| Crystal | Symmetry | Functional | Remark | Formation enthalpy [eV per atom] |
|---|---|---|---|---|
| BaTiSb2 | Cmcm | SCAN+rVV10 | - | -0.72 |
| CoIr$_{5}$Ta$_{2}$ | No. 38 | DFT-PBEsol | - | -0.60 |
| NbW5Mo2 | P4/mmm | optB88-vdW | doubtful: it includes the strain energy of another functional's geometry | -0.03 |
| Ni$_{4}$Ti$_{3}$ | No. 139 | hybrid DFT (HSE06) | - | -0.32 |
| NaInAsH | P63mc | AM05 | doubtful: it includes the strain energy of another functional's geometry | -0.26 |
| Mo$_{4}$N$_{3}$ | No. 139 | DFT-PBEsol | - | -0.36 |
| Ir$_{2}$CoGe$_{4}$ | No. 12 | DFT-PBEsol | - | -0.28 |
| ordered Mg$_{0.2}$Cd$_{0.4}$Hg$_{0.4}$Se | No. 119 | DFT-PBEsol | - | -0.54 |
| Al$_{5}$YAs$_{5}$Se | No. 1 | r2SCAN+SOC | doubtful: it includes the strain energy of another functional's geometry | -0.56 |
| Sn$_{2}$Ni$_{3}$Sb | No. 123 | DFT-PBEsol | - | 0.00 |
| Au$_{5}$Fe$_{2}$Si | No. 55 | MACE-MPA-0 (machine-learned potential) | not the ground state; doubtful: it relaxed to a cell whose proportions differ from the given one's by over 8% | 0.21 |
| HfVMo2N2 | Amm2 | hybrid DFT (HSE06) | - | -0.65 |
| RhNb | No. 10 | DFT-PBEsol | - | -0.42 |
| Pt$_{2}$ScSi$_{2}$ | No. 139 | MACE-MPA-0 (machine-learned potential) | - | -0.92 |
| InTlLaAsSe$_{4}$ | No. 10 | DFT (r2SCAN) | - | -0.85 |
| Pb$_{3}$SnSTe$_{3}$ | No. 156 | TM | doubtful: the cell isn't fully relaxed | -0.17 |
| Sc$_{5}$SeO$_{4}$ | No. 166 | DFT-PBEsol | - | -2.67 |
| Zn$_{2}$Pt$_{3}$Fe | No. 123 | hybrid DFT (HSE06) | - | -0.61 |
| Al$_{5}$Ru$_{2}$Ti | No. 8 | DFT (r2SCAN) | - | -0.36 |
| Ta4Pd3Au | Pm | r2SCAN+D3(BJ)-ATM | - | -0.12 |
| PtVTi$_{2}$ | No. 40 | DFT (LDA) | doubtful: it includes the strain energy of another functional's geometry | -0.62 |
| ZnAg$_{9}$ | No. 47 | DFT (LDA) | doubtful: it includes the strain energy of another functional's geometry | 0.02 |
| MgLaPO | No. 166 | mBEEF | doubtful: it includes the strain energy of another functional's geometry | -2.29 |
| GaMg$_{7}$ | No. 187 | SCAN | - | -0.04 |